Within PET-OMAD-S (machine-learned potential), WTiO4 in Cmmm (+1.5% (001) biaxial strain, out-of-plane dimension fixed) is found to have an energy difference ΔE with respect to the unstrained lattice of 7.887 meV atom⁻¹ and a mean in-plane stress σ_∥ (positive = tensile) of 7.643 GPa. Na2Te3 in Cmce was studied in PBE+D3(BJ), where its lowest zone-center optical phonon frequency (negative if imaginary) equals -35.50 cm⁻¹.